First-principles data

Within HSE06, Hf<sub>5</sub>Ge<sub>3</sub> (P6<sub>3</sub>/mcm) (r2SCAN structure) is found to have an areal ballistic conductance for transport normal to the (0001) plane of 0.375 ×10¹⁵ S/m², an areal ballistic conductance for transport normal to the (10-10) plane of 0.250 ×10¹⁵ S/m², an areal ballistic conductance for transport normal to the (11-20) plane of 0.249 ×10¹⁵ S/m² and an areal ballistic conductance for transport normal to the (10-11) plane of 0.350 ×10¹⁵ S/m².
An inhibitor layer of pinacolborane (bound by HBpin → BC6H12O2* + ½ H2) on bare W(110) (1.48 nm² cell) was studied in optB88-vdW//r2SCAN+rVV10 (remark: r2SCAN+rVV10 missed its lab check on layers' densities and losses; this form may be reached only by further steps), where its saturation coverage, until sites run out or further molecules gain over 1.9 eV less than the first equals 2.7 molecules per nm².